Computed values

* amorphous form of InGaZnO₄, O atom (bonded to 2 In, 1 Ga and 1 Zn; 3.78 Å from the defect) at an O vacancy holding one H (charge -1; as H on metal; the missing O was bonded to 1 In, 2 Ga and 1 Zn; nearest metals Ga at 1.5 Å, Zn at 1.7 Å, In at 2.4 Å, Ga at 2.5 Å and Ga at 2.9 Å): LAK on r2SCAN geometries (remark: such values missed their lab check; a learned potential made the glass; it may ionize in a larger cell; metals trap two of the electrons, and in HSE06 such forms are almost never as stable as charge +1) ¹⁷O quadrupolar coupling constant C_Q -3.53 MHz
* a-In-Zn-O (cation ratio In:Zn = 1:1), In atom (bonded to 6 O at 2.14 to 2.45 Å), sample 7, generated by quenching, no defect introduced: HSE06 on r2SCAN geometries (remark: such values missed their lab check, which had only other elements; a learned potential made the glass) ¹¹⁵In quadrupolar coupling constant C_Q 159 MHz
* amorphous 1:1:2 indium-gallium-zinc oxide, Ga atom (bonded to 4 O; 3.97 Å from the defect) at an O vacancy (charge +2; the missing O was bonded to 1 Ga and 3 Zn; nearest metals Zn at 2.2 Å, Zn at 2.3 Å, Zn at 2.3 Å, Ga at 2.7 Å and Zn at 3.2 Å): r²SCAN (remark: such values missed their lab check; a learned potential made the glass) ⁷¹Ga NMR quadrupolar coupling parameter C_Q -17.5 MHz, electric-field-gradient (EFG) asymmetry η 0.37
* silicon-rich amorphous SiN:H containing 13 at.% hydrogen (modeled as Si₅₂N₅₆H₁₆), reaction Si-H + H2 → Si-H + H2 of one molecule with one Si-H bond, at a representative 1.46 Å bond, Si site with 1 H, 2 N and 1 Si, departing H bonded to 1 Si: PBE0-D3(BJ) on r2SCAN+rVV10 geometries (remark: the same calculation in r2SCAN+rVV10 missed its lab check on reaction energies; the glass is a bond-switching model; an exchange, so it measures only a rearrangement of the glass) final-state energy relative to the free reactant molecule and pristine glass (by-product in the gas phase, negative if exoergic) 0.00 eV
* tetragonal (P42/nmc) HfO2 with Ba on 3.12% of the cation sites and W on 3.12% of the cation sites, stress-free, one quasi-random Hf30BaWO64 cell: r2SCAN+rVV10 (remark: the tetragonal cell is distorted, and is tetragonal only on average) effective coordination of O atoms 3.2, mean bond length around O 2.120 angstrom
* HfZrO4 (space group Pc), Ti on Hf's site, net spin 2 μB at charge +2 and 1 μB at charge +1: HISS (remark: the same atoms are lower as another defect) mass-weighted lattice relaxation ΔQ between the +2 and +1 charge states 2.96 amu^½ Å, maximum atomic displacement between charge states +2 and +1 0.21 angstrom
* decomposition of Si₃H₈* to SiH₃SiH₂SiH₂* + H* on Ru/Si-terminated RuSi(110) in the CsCl structure type, preloaded with 12.3 O/nm², cell cross-section 0.97 nm^2: harmonic transition-state theory on r2SCAN+rVV10//rev-vdW-DF2 (remark: the same calculation in rev-vdW-DF2 missed its lab check on clean surfaces' barriers; the layer has a lower arrangement that the search missed; the surface itself rearranges; counts from the reactant's rearranged layer; the search may have missed a lower arrangement of the layer; may include a further rebuilding of the surface; any barrier to entering the layer is left out) log10(reaction probability per collision from the gas) at 300 °C, site blocking by the layer ignored -6.2
* α-cristobalite SiO₂(101) slab bearing 4.9 single silanols (≡Si-OH) per square nanometer of surface, band of the O-H stretch of weakly hydrogen-bonded OH bonded to Si (the higher in wavenumber of 2 such; 2 modes per cell) at the reacting site after the step O-SiMe3* + AlCl3 → O-AlCl2* + SiMe3Cl (earlier: SiMe3(NMe2) binds at O-H and loses NMe2 as HNMe2), supercell cross-section 1.6 nm²: GGA-PBEsol (remark: not checked against measurements; the product may have lower forms; rough, from few k-points) IR intensity per cell summed over both in-plane directions 660 km/mol